Simulation summary

revTPSS gives Ge2NbW2 (P4/mbm) (on the lattice of Hf2NbGe2) a theoretical band-gap energy of 0.00 eV.